Computed values

With WC, we obtain for ZrSc4C4 (I4/m) (remark: doubtful: it includes the strain energy of another functional's geometry) an E_form of -0.49 eV atom⁻¹.
With DFT-LDA, we obtain for Al5PtCu4 (P4/mmm) (remark: doubtful: it includes the strain energy of another functional's geometry) an E_form of -0.34 eV atom⁻¹.
With r2SCAN+SOC, we obtain for LiInGeF6 (P312) an E_form of -2.64 eV atom⁻¹.
Calculations on RbNaBr2 (R-3m) with r2SCAN+SOC yield an E_form of -1.96 eV atom⁻¹.
Calculations on ZnAu2InBa (I-4m2) with r2SCAN+SOC yield an E_form of -0.59 eV atom⁻¹.
Calculations on ordered Mg0.2Cd0.2Hg0.6S (R3m) with PET-MAD-S 1.6 (machine-learned potential) yield an E_form of -0.63 eV atom⁻¹.
With PET-OMat-S (machine-learned potential), we obtain for Ca4BiS2I (I4/mmm) an E_form of -1.50 eV atom⁻¹.
Calculations on VRu3Ta2N6 (P-6m2) with LAK yield an E_form of -0.10 eV atom⁻¹.
With r²SCAN, we obtain for AuRbCs3I2Cl (Pm) an E_form of -1.56 eV atom⁻¹.
Calculations on In3BN3P (P3m1) with HSE (remark: doubtful: it includes the strain energy of another functional's geometry) yield an E_form of -0.02 eV atom⁻¹.
Calculations on Li5NBr2 (Immm) with PET-OMAD-S (machine-learned potential) yield an E_form of -1.06 eV atom⁻¹.
With MS0, we obtain for TiMoSiGe3 (C2) (remark: doubtful: it includes the strain energy of another functional's geometry) an E_form of -0.29 eV atom⁻¹.
With rVV10, we obtain for Hf4NiAl (I422) an E_form of -0.26 eV atom⁻¹.
With SevenNet-0+D3(BJ) (machine-learned potential), we obtain for LiAlS2O8 (C2/m) an E_form of -1.97 eV atom⁻¹.
Calculations on ordered TiNbSe0.75S0.25 (I4mm) with r2SCAN+D3(BJ) yield an E_form of -0.92 eV atom⁻¹.
With AM05, we obtain for InBr2I (P63/mmc) an E_form of -0.42 eV atom⁻¹.
Calculations on ordered MgS0.8Se0.2 (I4/mmm) with SG4 yield an E_form of -1.37 eV atom⁻¹.
With RPA@r2SCAN, we obtain for AlHf5 (Cmmm) an E_form of -0.11 eV atom⁻¹.
With r2SCAN+rVV10, we obtain for CoFeBa4O6 (C2/m) an E_form of -2.40 eV atom⁻¹.
Calculations on ordered Mg0.5Hg0.5S (P-4m2) with WC yield an E_form of -0.82 eV atom⁻¹.
Calculations on Sc3Se2O2 (C2/m) with GGA-PBEsol yield an E_form of -2.41 eV atom⁻¹.
Calculations on GaY2Si2 (Immm) with r²SCAN yield an E_form of -0.77 eV atom⁻¹.
Calculations on NbMg2N3 (C2/c) with LDA+SOC (remark: doubtful: it includes the strain energy of another functional's geometry) yield an E_form of -1.29 eV atom⁻¹.
Calculations on CrInCaF6 (P312) with BLYP (remark: doubtful: it includes the strain energy of another functional's geometry) yield an E_form of -3.03 eV atom⁻¹.
With r2SCAN+SOC, we obtain for ordered AgGaSe0.5S0.5Te (C2) an E_form of -0.44 eV atom⁻¹.
Calculations on NbW3CN3 (Pmm2) with r²SCAN yield an E_form of -0.53 eV atom⁻¹.
Calculations on Zn2SnO4 (Cmmm) with r²SCAN yield an E_form of -1.68 eV atom⁻¹.
Calculations on ordered Hf0.5Ti0.5SiC2 (P3m1) with HSE yield an E_form of -0.10 eV atom⁻¹.
With r²SCAN, we obtain for Sc2C3N6 (C2/m) an E_form of -0.86 eV atom⁻¹.
Calculations on CaZnPtGe2 (I-4m2) with r²SCAN yield an E_form of -0.61 eV atom⁻¹.
With r²SCAN, we obtain for SrH2PbO2Br2 (Cm) an E_form of -1.74 eV atom⁻¹.
Calculations on Ga2Hf2O7 (C2/m) with r²SCAN yield an E_form of -2.78 eV atom⁻¹.